DFT results

Crystal; Symmetry; Functional; Average DOS within approximately ±0.4 eV of the Fermi level [states/eV per atom]
Ba2PbScTi2O9; No. 164; HSEsol; 0.434